Simulation summary

- SiO₂ (amorphous, 4.1 surface OH per nm²), C atom (in a molecule with no bond to the surface; bonded to 3 H and Si; one of 3 alike) of intact adsorbed SiMe3(OEt), θ = 0.69 nm⁻²: PBEsol ΔSCF on r2SCAN+rVV10 geometries (remark: its lab check passed, but had no case like this; one small patch, and a learned potential made the glass; the surface is metastable, as it has a lower form) core-level C 1s binding energy (from the vacuum level of the adsorbate-free surface, calibrated to one measured line) 289.47 eV